ZnAl2S4, sheet
functional: DFT (LDA)
remark: doubtful: it includes the strain energy of another functional's geometry
enthalpy of formation: -0.98 eV atom⁻¹

GeBi₂Te₄, isolated sheet, 2L, parallel, top-layer Te over bottom-layer Bi
functional: DFT (LDA)
EA: 4.50 eV

TiMoGe₂ (P-6m2)
functional: DFT-PBE
enthalpy of formation: -0.24 eV atom⁻¹

FeCo2Ni (P3m1)
functional: DFT-PBEsol
cell parameter a: 2.458 Å
cell length c: 8.067 Å
ρ: 9.143 g/cc
average nearest-neighbor distance: 2.437 Å
average distance from Fe to its 12 nearest neighbors: 2.476 Å

MgSiS3, sheet
functional: DFT (LDA)
DOS within ~0.2 eV of E_F: 0.328 states/eV per atom

tantalum disulphide, isolated sheet
functional: rSCAN
remark: doubtful: it includes the strain energy of another functional's geometry
enthalpy of formation: -1.22 eV atom⁻¹

ordered Mo₀.₅W₀.₅N (P-6m2), (4+4) SL
functional: PET-OMat-S (machine-learned potential)
enthalpy of formation: -0.38 eV atom⁻¹

KAgTa2O6 (P4/mmm), 1 + 1 superlattice
functional: DFT-PBE
remark: doubtful
reciprocal of the direction-averaged inverse hole effective mass: 1.677 m_e

ordered Zr₀.₅Ti₀.₅Br, isolated sheet, 2L, parallel, top-layer Br over bottom-layer Ti
functional: LDA (VWN)
calculated E_g: 0.00 eV

indium(II) sulfide, isolated sheet, bilayer, parallel stacking, S over S
functional: HSE06@PBE
ionization potential: 6.70 eV

ordered Cd₀.₂₅Mg₀.₇₅Se (Cm)
functional: DFT-r2SCAN
volume per atom: 26.9 Å³ per atom

InSe, sheet, two layers, parallel, Se over In
functional: r2SCAN+rVV10
EA: 4.43 eV

hexagonal InGaO₃
functional: DFT-PBE
m_e*: 0.16 m_e

ZrS2, sheet, two layers, turned 180°, S over a deeper S
functional: HSEsol
calculated min. direct gap: 2.485 eV

Cd₄BiAsCl₂ (P3m1), (2+2) SL
functional: PET-MAD-S 1.6 (machine-learned potential)
volume per atom: 31.8 Å³ per atom

ordered Na₀.₅Li₀.₅SbSe₂ (P2₁/m), (2+2) SL
functional: DFT-PBE
calculated E_g: 0.33 eV

Bi₂Te₂Se, isolated sheet, 2L, parallel, top-layer Te over bottom-layer Se
functional: PBE+D3(BJ)
ionization potential: 5.05 eV

double perovskite barium manganese tungstate (Fm-3m)
functional: RPBE
remark: doubtful: it includes the strain energy of another functional's geometry
enthalpy of formation: -2.29 eV atom⁻¹

ordered InSe₀.₅S₀.₅, isolated sheet, 180°-twisted bilayer, S-on-Se stacking
functional: BLYP+D3(BJ)
adhesion energy between the two layers: 0.357 J/m^2

Zr2Ti2NbWN6 (P3m1), 1 + 1 superlattice
functional: DFT-r2SCAN
enthalpy of formation: -1.44 eV atom⁻¹

PtAu (P4/mmm), 3 + 3 superlattice
functional: DFT-PBE
ħω_p (directional average): 5.537 eV
in-plane Drude plasma frequency: 5.954 eV
unscreened plasma frequency along c: 4.589 eV
(ρλ)_avg over directions: 8.030 10⁻¹⁶ Ω m²
ρ_0λ within the basal plane: 6.890 10⁻¹⁶ Ω m²
out-of-plane (c-axis) ρλ product: 12.00 10⁻¹⁶ Ω m²

TiNbRu₄Al₂ (P4/mmm), (2+2) SL
functional: DFT-PBE
remark: doubtful: the k-mesh, or the interpolation on it, may be too coarse
DOS within ~0.4 eV of E_F: 0.443 states/eV per atom

HfSSe (P63mc)
functional: DFT-PBEsol
calculated E_g: 0.00 eV

MoTaSe₂S₂ (P-6m2), (2+2) SL
functional: r2SCAN+rVV10
calculated E_g: 0.00 eV